* VTa₂SiC₄ [P3m1, #156]: r²SCAN DOS near E_F (about ±0.2 eV) 0.294 states/eV per atom, G_Hill 91.09 GPa, Young's modulus (Voigt–Reuss–Hill average) 239.6 GPa, single-crystal elastic constant C11 365.4 GPa, single-crystal elastic constant C12 130.0 GPa, single-crystal elastic constant C13 148.6 GPa
* Co-Pd-Ni compound Co₄Pd₃Ni₃ [P3m1, #156], +2% uniaxial deformation along [11-20]: vdW-DF2 DOS near E_F (about ±0.2 eV) 1.143 states/eV per atom, spin polarization near the Fermi level -71.73 %, maximum local spin moment 1.804 Bohr magnetons
* Mg-Sc-Ta compound Mg₂Sc₂Ta [I4/mmm, #139]: revTPSS DOS near E_F (about ±0.2 eV) 0.997 states/eV per atom
* Sc-Co-Ag compound Sc₃CoAg₂ [P4/mmm, #123], (001) in-plane biaxial strain of +1.5%: GGA-PBEsol DOS near E_F (about ±0.2 eV) 0.856 states/eV per atom, spin polarization near the Fermi level -1.10 %, maximum local spin moment 0.698 Bohr magnetons, magneto-crystalline anisotropy energy per atom (positive values indicate an easy axis) 0.012 meV/atom, magnetocrystalline anisotropy constant K (K > 0 for an easy axis) 0.108 MJ/m³, orbital part of the moment on the most strongly magnetic element 0.043 Bohr magnetons
* YGaI [P-3m1]: HSE06+D3(BJ) DOS near E_F (about ±0.2 eV) 0.141 states/eV per atom
* Nb6CuAsP [P-6]: HSE DOS near E_F (about ±0.2 eV) 0.690 states/eV per atom
* V-Pt compound V₂Pt₃ [Immm, #71], at p = 1.5 GPa: SCAN DOS near E_F (about ±0.2 eV) 0.768 states/eV per atom
* Mo-Rh-Al compound MoRh₂Al₃ [P4/mmm, #123]: r²SCAN DOS near E_F (about ±0.2 eV) 0.519 states/eV per atom, spin polarization near the Fermi level 26.22 %, maximum local spin moment 0.563 Bohr magnetons
* Nb-Mo-Ru compound Nb₃MoRu₂ [P4/mmm, #123], (001) in-plane biaxial strain of -2%: HSE DOS near E_F (about ±0.2 eV) 0.396 states/eV per atom
* Ga₂B₃N₃P₂ [I-4m2, #119]: r²SCAN DOS near E_F (about ±0.2 eV) 0.228 states/eV per atom
* In2AsP [P4/mmm], +2.25% shear strain between [001] and [110]: BEEF-vdW DOS near E_F (about ±0.2 eV) 0.626 states/eV per atom, Fermi velocity averaged over the Fermi surface 6.083 10⁵ m/s
* silver indium bismuth antimonide (Ag₆In₂BiSb) [P-6m2, #187]: revTPSS DOS near E_F (about ±0.2 eV) 0.397 states/eV per atom
* TiCo4Pt3 [I4/mmm], at 9 GPa: WC DOS near E_F (about ±0.2 eV) 0.990 states/eV per atom, spin polarization near the Fermi level -58.53 %, maximum local spin moment 1.312 Bohr magnetons
* Hf-Fe-Pd compound HfFePd₆ [P4/mmm, #123], -2.4% equibiaxial strain in (001), other strain components zero: HSE12s DOS near E_F (about ±0.2 eV) 0.191 states/eV per atom, spin polarization near the Fermi level -2.99 %, maximum local spin moment 4.053 Bohr magnetons
* TaNbCo5Ni [P4/mmm]: PBEsol+SOC DOS near E_F (about ±0.2 eV) 1.022 states/eV per atom
* titanium niobium tungsten carbide (Ti₂NbWC₃) [Cm, #8], (001) in-plane biaxial strain of -1.2%: GGA-PBEsol (remark: doubtful: the average over energy may be far from the value at the Fermi level itself, and can even change the other way) DOS near E_F (about ±0.2 eV) 0.365 states/eV per atom
* hafnium cobalt nickel silicide (HfCoNiSi₃) [R3m, #160], (0001) in-plane biaxial strain of +1.5%: DFT-LDA DOS near E_F (about ±0.2 eV) 0.376 states/eV per atom
* NiAs-type ZrTe [P6₃/mmc, #194]: GGA-PBEsol DOS near E_F (about ±0.2 eV) 0.358 states/eV per atom
* Hf-Pd-Ni-Al compound Hf₂PdNi₃Al₂ [P3m1, #156]: GGA-PBEsol DOS near E_F (about ±0.2 eV) 0.601 states/eV per atom
* Fe6PtGe [P4/mmm]: v2-sregTM DOS near E_F (about ±0.2 eV) 0.758 states/eV per atom, spin polarization near the Fermi level -15.49 %, maximum local spin moment 2.429 Bohr magnetons
* potassium thallium ruthenium fluoride (KTlRuF₆) [F-43m, #216]: DFT-LDA (remark: doubtful: the average over energy may be far from the value at the Fermi level itself, and can even change the other way) DOS near E_F (about ±0.2 eV) 0.856 states/eV per atom
* Ni₂Zr₃Si₃Ge [Cm, #8]: r²SCAN+rVV10 DOS near E_F (about ±0.2 eV) 0.349 states/eV per atom
* Al5MoRh4 [P4/mmm], on the lattice of Ti5MoRh4: LDA (VWN) DOS near E_F (about ±0.2 eV) 0.702 states/eV per atom, spin polarization near the Fermi level 0.62 %, maximum local spin moment 0.216 Bohr magnetons
* Zr2SnS4Te2 [Cm]: HSE DOS near E_F (about ±0.2 eV) 0.165 states/eV per atom
* La4O3 [I4/mmm], +1% biaxial strain in the (001) plane: HSEsol DOS near E_F (about ±0.2 eV) 0.514 states/eV per atom
* scandium silicide (ScSi₂) [Cmcm, #63]: HSE12s+SOC DOS near E_F (about ±0.2 eV) 0.309 states/eV per atom
* TiOsFeAl [F-43m]: AM05+SOC DOS near E_F (about ±0.2 eV) 0.850 states/eV per atom, maximum local spin moment 0.798 Bohr magnetons, maximum on-site orbital magnetic moment (absolute value) 0.075 Bohr magnetons
* V-Re compound V₈Re [I4/mmm, #139]: r²SCAN DOS near E_F (about ±0.2 eV) 1.311 states/eV per atom, G_Hill 58.50 GPa, Young's modulus (Voigt–Reuss–Hill average) 160.8 GPa, single-crystal elastic constant C11 332.4 GPa, single-crystal elastic constant C12 160.1 GPa, single-crystal elastic constant C13 146.3 GPa
* NiAs-type SnPt: HISS+SOC DOS near E_F (about ±0.2 eV) 0.285 states/eV per atom, Fermi velocity averaged over the Fermi surface 12.96 10⁵ m/s
* ordered La₂Ru₂Al₀.₅Ga₀.₅ [C2, #5]: r²SCAN DOS near E_F (about ±0.2 eV) 0.456 states/eV per atom
* Fe [Fm-3m, #225], +1.5% uniaxial deformation along [111]: r²SCAN DOS near E_F (about ±0.2 eV) 0.825 states/eV per atom, Fermi velocity averaged over the Fermi surface 4.409 10⁵ m/s, spin polarization near the Fermi level -67.56 %
* Ni2SiGe [Fm-3m], at 12 GPa: GGA-PBEsol DOS near E_F (about ±0.2 eV) 0.350 states/eV per atom, Fermi velocity averaged over the Fermi surface 6.667 10⁵ m/s